Computed values

1. MgZr3P [No. 221]: MACE-MPA-0 (machine-learned potential) minimum optical phonon frequency ω_min at the Γ point (imaginary modes negative) 40.74 1/cm
2. NaAgS [No. 216]: rSCAN formation enthalpy -0.7 eV atom⁻¹
3. CdLa3Y2 [No. 123]: mBEEF D(E) averaged from about 0.2 eV below to about 0.2 eV above E_F 1.415 states/eV per atom
4. CdY2Ag [No. 123], (001) biaxial strain, ε = +2.4%: HISS calculated band-gap energy 0.0 eV